Computed values

vdW-DF run on Al4Co2Cu in R-3m, rhombohedral finished: density of states within about 0.2 eV of the Fermi energy = 0.339 states/eV per atom
DFT-PBEsol run on AuO2Sr in Cmmm, orthorhombic finished: density of states within about 0.2 eV of the Fermi energy = 0.081 states/eV per atom
LAK run on Ti2Ta2N3 in I4/mmm finished: density of states within about 0.2 eV of the Fermi energy = 0.457 states/eV per atom
DFT-HSE06 run on CrNRu2Zn in P4/mmm, tetragonal finished: density of states within about 0.2 eV of the Fermi energy = 0.152 states/eV per atom, spin polarisation in the vicinity of the Fermi level = 39.03 %, largest local magnetic moment (spin contribution) = 3.161 Bohr magnetons